First-principles data

According to r2SCAN+rVV10, 2H-WSe2 (P63/mmc) with a substitutional P_Se density of 3.2×10²⁰ cm⁻³ (1% of the Se sublattice) (bulk van der Waals crystal, ordered neutral dopants, lattice fixed at undoped-host r2SCAN+rVV10 values, 3m site) (remark: not checked against measurements) has an average bond length around P of 2.424 Å, an off-centre displacement of phosphorus of 0.12 Å and a ⟨d_NN⟩ of the replaced atom in the pure host of 2.533 Å.
At the r2SCAN meta-GGA level, a Zn atom (neighbours O at 1.95, 1.97, 2.08 and 2.11 Å; nearest metal Zn at 2.77 Å; 2.52 Å from the defect) at an O vacancy holding one H (charge 0; as H on metal; the missing O was bonded to 1 Ga and 3 Zn; nearest metals Zn at 1.5 Å, Ga at 2.0 Å, Zn at 2.5 Å, Ga at 3.1 Å and Zn at 3.1 Å) in amorphous mixed oxide of indium, gallium and zinc in the atomic proportions 1:3:6 (remark: not checked against measurements; a learned potential made the glass; the isotropic part lacks core polarization; this form is never the stable one in HSE06) shows a Fermi contact term a_iso for ⁶⁷Zn of 10.4 MHz, a smallest-magnitude ⁶⁷Zn A-tensor principal component of 8.9 MHz, a ⁶⁷Zn hyperfine tensor eigenvalue of second-largest magnitude of 9.4 MHz and a ⁶⁷Zn HFC tensor principal value of greatest magnitude of 12.9 MHz.
At the rev-vdW-DF2 level, Rh(hfac)(CO)2 adsorbed on Rh(111) precovered with 15.9 Zn per nm² (1.57 nm² cell, hfac: hexafluoroacetylacetonate) shows a sum of net atomic Bader charges over the adsorbate of -1.22 e, a work-function difference between the surface with and without the adsorbate of 0.32 eV and an ω_max of the adsorbate (harmonic) of 3105 cm⁻¹.
At the DFT (PBEsol) level, isolated Mn_ad on Cu(100) (biaxial tension, ε = 1.5%) (remark: the same calculation in r2SCAN+rVV10 missed its lab check on metal adatoms) shows an adsorption energy relative to the free atom (negative = bound) of -3.079 eV.
According to DFT (PBEsol), the band of the C-C stretch of CH bonded to two C and Co (the lower in wavenumber of 2 such; one mode per cell) at the reacting site after the step CoCp(CO)2 → Co(C5H5)(CO)* + CO* on bare Mo(110) surface (in-plane cell area of 1.1 nm²) (remark: not checked against measurements; the product may have lower forms) has an absolute IR intensity A per cell (E-field perpendicular to the surface) of 1.7 km/mol.
At the RPBE//rev-vdW-DF2 level, Si2Cl6 adsorbed on Si-terminated CoSi2(111) precovered with 5.4 Co per nm² (in-plane cell area 1.12 nm²) (remark: the same calculation in rev-vdW-DF2 missed its lab check on clean surfaces; it binds differently on the clean surface) shows a ΔΔE_ads vs. clean surface (positive = weaker binding) of -0.04 eV.
At the harmonic transition-state theory on RPBE//rev-vdW-DF2 level, the reaction CH2CC* → CHCC* + H* on Al/Cu-terminated θ-CuAl2(101) (remark: the surface itself rearranges; the barrier may be far too high, as the path may not begin at the reactant's lowest pose) shows a log10(k_f/s⁻¹) at 200 °C of 0.9, a log10(k_f/s⁻¹) at 300 °C of 3.1, a log10(k_f/s⁻¹) at 400 °C of 4.7 and a log10 of the site-normalized backward rate constant in s⁻¹ at unit coverages, 300 °C of 5.2.
At the r2SCAN+rVV10 level, the band of the bend of OH bonded to two Hf (the 2nd highest in wavenumber of 4 such; 2 modes per cell) at the reacting site after the step (O)2HfCl2* + H2O → (O)2HfCl(OH)* + HCl (earlier: HfCl4 binds at O-H and loses Cl as HCl, then the grafted group loses Cl as HCl to another O-H) on hydroxylated (-111) surface of monoclinic HfO2 with 2.3 terminal OH/nm² and 2.3 bridging OH/nm² (in-plane cell area of 1.3 nm²) (remark: not checked against measurements; the product may have lower forms) shows an absolute IR intensity A per cell (E-field perpendicular to the surface) of 65 km/mol.
According to r2SCAN+rVV10 on r2SCAN geometries, a-SiOₓ with x = 1.5 and one extra Ti atom (total charge +1, sample mean over the set of cells) (remark: not checked against measurements; the glass is a bond-switching model; charge or spin leaves the guest in some cells; an electronic state is unsure) has a barrier for 10 Å migration out of its deepest site of 1.47 eV.
According to r2SCAN on HSE06 geometries, the Y_{Hf}-Ta_{Hf} complex in ordered Hf0.5Zr0.5O2 [Pc] (polar orthorhombic phase, Hf and Zr in alternate (001) planes, charge +1, spin 1/2, about C1 symmetry, nucleus: Zr with 7 O at 2.04 to 2.26 Å, 3.13 Å from the atom with the most spin) (remark: a lower, rearranged state exists) has a quadrupolar coupling constant of ⁹¹Zr of 21.3 MHz and a site spin magnetisation (Voronoi-cell integration) of -0.007 electrons.
At the RPBE//r2SCAN+rVV10 level, the reaction As2(g) → As2* (adsorption of a growth species) on clean InP(111)A-2×2 (1.80 nm² cell) (remark: not checked against measurements) shows an adsorption energy E_ads (negative if bound) of -0.70 eV.
According to r2SCAN+rVV10, a trimethylindium molecule adsorbed on the bare (100) surface of TaC (molecular adsorption, coverage 0.78 nm⁻²) has a shortest C_ads–Ta_surf bond distance of 2.77 Å, a shortest In_ads–C_surf bond distance of 2.35 Å and a largest In-C bond length change, adsorbed minus free molecule of 0.064 Å.
At the rev-vdW-DF2 level, the band of the antisymmetric C-H stretch of CH3 bonded to C (the higher in wavenumber of 2 such; 4 modes per cell) at the reacting site after the step Si-H* + Ir(acac)3 → Si-Ir(acac)2* + Hacac on dimerized Si(100) slab (2×1 reconstruction, one terminal H per dimer atom) (in-plane cell area of 1.2 nm²) (remark: the product may have lower forms) shows an avg. bond length (stretching bonds) of 1.098 Å.
According to r2SCAN ΔSCF on HSE06 geometries, a C atom (bonded to 4 Si at 1.86 to 1.91 Å; 3.1 Å from the defect's centre; 3.8 Å into the 4H-SiC from the interface at the Si face (0001) of 4H-SiC) at a C vacancy (charge +2; 6.4 Å into the 4H-SiC from the interface at the Si face (0001) of 4H-SiC) in a stack of SiO2/4H-SiC stack with (0001) and (000-1) interfaces (remark: atoms' shifts narrowly missed their lab check; one small model of the interface) has a C 1s CLS vs. the mean BE inside defect-free 4H-SiC of 0.91 eV.
According to TASK, Al_Zn point defect close to the interface of amorphous Al2O3 on amorphous InGaZn4O7 (distance to interface 2 = 0.0 Å, in a-Al2O3, O coordination number 3) (remark: one site in one model; shallow levels aren't counted) has a stable charge state across the a-InGaZn4O7 band gap of 1 e.
At the G0W0@ωB97X-D3(BJ)//ωB97X-D3(BJ) level, gaseous W(NtBu)2(NMe2) (name: bis(tert-butylimido)(dimethylamido)tungsten) (remark: not checked against measurements) shows a binding energy of occupied level 25, counted from the highest, with levels of like energy grouped of 26.3 eV and a binding energy of occupied level 26, counted from the highest, with levels of like energy grouped of 27.5 eV.
According to RPBE//rev-vdW-DF2, the surface reaction CH3NCH2_ads → CH3NCH_ads + H_ads on single-crystal Pt(111) has a reaction barrier measured from the adsorbed reactant of 0.53 eV and a transition-state energy relative to the gas-phase reactant of 0.07 eV.
According to LAK on r2SCAN geometries, an O atom (bonded to 4 Zn; 3.12 Å from the defect) at interstitial H (charge +1; as a hydroxyl; nearest metals Zn at 2.3 Å, Zn at 2.3 Å, Ga at 2.4 Å, Zn at 2.5 Å and Ga at 3.0 Å) in gallium zinc oxide (amorphous, 1 Ga per 1 Zn) (remark: such values missed their lab check; a learned potential made the glass) has an oxygen-17 quadrupolar coupling C_Q of -1.09 MHz.
At the optB88-vdW//rev-vdW-DF2 level, the elementary step Ir(MeNC(Me)NMe)(CO)2* → Ir(CH3NC(CH3)NCH2)(CO)2* + H* on an B-precovered (23.0 nm⁻²) Ir(111) slab (1.61 nm² cell, Me-amd: N,N'-dimethylacetamidinate) (remark: the same calculation in rev-vdW-DF2 missed its lab check on clean surfaces' barriers; the surface itself rearranges; the layer rearranges into a lower form than its reference; the search may have missed a lower arrangement of the layer; it binds differently on the clean surface) shows a transition-state energy relative to that on the clean surface, both referenced to the gas phase of 0.94 eV.
At the DD-PBE0 on HSE06 geometries level, the V_{Si}-S_{O} complex in quartz (SiO2) [P3221] (charge +1, spin 1/2, about C1 symmetry, nucleus: O with 1 Si at 1.59 Å, 2.07 Å from the atom with the most spin) (remark: this charge is never the stable one; the sign means little, as η is near 1) shows a ¹⁷O C_Q of -5.36 MHz.
At the r2SCAN+rVV10 level, an isolated slab with 6 metal-atom layers built from bulk ferroelectric Pca21 ZrO2 in the (001) orientation ([001] polar axis, 1×2 in-plane cell, 2 × (OH⁻ added to the positive side, H⁺ to the negative side), 2 × Zr→Sm substitution and 1 × O vacancy in each 53 Å² cell, dopants at mid-thickness) (remark: not checked against measurements; the doped film is only metastable; includes a rearrangement of a face) shows a Sm doping energy relative to bixbyite Sm2O3 as reactant and monoclinic ZrO2 as product of -0.058 eV per Sm.
At the r2SCAN meta-GGA level, an extra Rh atom in amorphous Na2Si2O5 (charge +1, Fermi level at mid-gap, mean over cells' lowest sites) (remark: not checked against measurements; a learned potential made the glass) shows a solution energy relative to bulk Rh of 2.34 eV and a dissolution energy with respect to a free Rh atom of -3.06 eV.
According to ωB97M-V//ωB97X-D3(BJ), the gas-phase dissociative electron attachment e⁻ + YPhCl2 → YPhCl + Cl⁻ (remark: not checked against measurements) has a reaction threshold energy from thermochemistry at 0 K of 1.82 eV.
According to harmonic transition-state theory on r2SCAN+rVV10//rev-vdW-DF2, scission of SiH3CH3* into CH3* and SiH3* on Si-terminated TiSi2 (111) in the C54 structure, precovered with 17.6 Ti atoms per nm² (in-plane cell area 1.36 nm²) (remark: the same calculation in rev-vdW-DF2 missed its lab check on clean surfaces' barriers; the program warned about an electronic state; an adsorbed state may be short-lived; it may split as it lands; the barrier may be far too high, as the path may not begin at the reactant's lowest pose; the path may rise further; only an estimate, as no saddle converged; further bonds break past the saddle) has a log10(k_f/s⁻¹) at 200 °C of -6.2, a log10(k_f/s⁻¹) at 300 °C of -2.6 and a log10(k_f/s⁻¹) at 400 °C of -0.2.
According to harmonic transition-state theory on r2SCAN+rVV10//rev-vdW-DF2, the reaction HCl* → Cl* + H* on Ni/Si-terminated NiSi(111) precovered with 6.9 Cl per nm² (in-plane cell area 1.16 nm²) (remark: the same calculation in rev-vdW-DF2 missed its lab check on clean surfaces' barriers; the layer rearranges into a higher form than its reference, and a lower one may exist) has a log10 of the site-normalized backward rate constant in s⁻¹ at unit coverages, 300 °C of 3.5.
At the B3LYP-D4/C-PCM level, the first transition state in the aqueous cleavage of the Si-C bond of SiF3-C2H5 (a cluster model of a low-k film, as made or after a plasma) by F⁻ (3 further explicit waters, etchant at 1 mol/L, associative path; at this point: Si-F forms and Si-O forms) shows a silicon–carbon separation along the bond to the leaving group of 1.862 Å and an imaginary-mode frequency ν_i (magnitude) of 93 cm⁻¹.
According to r2SCAN + defect scattering theory, interstitial O next to a vacancy of W in Al5W [P6322] (remark: not checked against measurements; only the initial slope, as a whole at.% may add far less) has a direction-averaged residual resistivity per atomic percent in the dilute limit of 118 μΩ cm per at.%, an a-axis residual resistivity per atomic percent in the dilute limit of 107 μΩ cm per at.% and a Δρ_0,c per at.% in the dilute limit of 139 μΩ cm per at.%.
According to LAK on r2SCAN geometries, the 108 O atoms in amorphous In-Ga oxide (In:Ga = 2:1) (defect-free, quenched sample 4) (remark: such values missed their lab check; a learned potential made the glass) has a mean abs(C_Q) of O-17 over all sites of 3.17 MHz, a mean oxygen-17 quadrupolar coupling magnitude C_Q for the 43 atoms with 3 metal nearest neighbours of 4.24 MHz and a mean oxygen-17 quadrupolar coupling magnitude C_Q for the 65 atoms with 4 metal nearest neighbours of 2.46 MHz.
At the r2SCAN meta-GGA level, an O atom (bonded to 2 In and 1 Ga; 3.11 Å from the defect) at interstitial H (charge -1; as a hydroxyl; nearest metals Ga at 2.3 Å, Zn at 2.5 Å, Zn at 2.8 Å, Ga at 2.9 Å and In at 2.9 Å) in amorphous In-Ga-Zn oxide (In:Ga:Zn = 2:3:1) (remark: not checked against measurements; a learned potential made the glass; it may ionize in a larger cell; metals trap two of the electrons, and in HSE06 such forms are almost never as stable as charge +1; without the cell's charged background, about 0.2 eV higher per unit of positive charge; with the core hole its sign may differ) shows an initial-state O 1s core-level binding energy shift relative to the O average in the defect-free film of -0.35 eV and an initial-state oxygen 1s core-electron binding energy minus that of the same atom without the defect of -0.36 eV.
According to r2SCAN on HSE06 geometries, an Au_{Si} center in 4H-SiC [P63mc] (4H polytype, charge 0, spin 3/2, on the hexagonal site of Si, about C3v symmetry, nucleus: Au with 4 C at 2.12 to 2.13 Å, part of the defect and with the most spin) (remark: transition-metal guests' couplings missed their lab check; the orbital term is left out, and may be large) has an A_iso(¹⁹⁷Au) of -70.5 MHz and a gold-197 anisotropic hf parameter b (A∥ = a + 2b) of -0.13 MHz.
According to rev-vdW-DF2//r2SCAN+rVV10, the etch step (*Ge)2GeF2 + HCl(g) → (*Ge)GeClF2 + *GeH (HCl breaking the Ge-Ge back bond; once the site has reacted with 1 F2) on Ge(111) covered by 1 ML F (one per top Ge atom) (surface area of 1.25 nm² per cell) (remark: not checked against measurements; an adsorbed atom starts beneath the surface) has an adsorption energy before reaction (negative if bound) of -0.20 eV and a best-site reaction energy, ΔE_r, with the separated reactants as the zero of energy of -0.04 eV.
At the r2SCAN+rVV10 level, a substrate-free ZrO2 film 6 cation layers thick, cut parallel to the (001) plane of the antipolar Pbca crystal (planes indexed in a 10.1 Å × 5.3 Å × 5.1 Å cell, no surface passivation, 2 substitutional Y (Zr site, top cation layer) and 1 vacant O site per 53 Å² cell) (remark: not checked against measurements; includes a lasting rearrangement of the host) shows an energy to dissolve bixbyite Y2O3 in the host and precipitate monoclinic ZrO2 of -0.261 eV per Y and a change in the vacuum level difference across the slab relative to the undoped slab (surface closer to the dopants minus surface farther away) of -0.03 eV.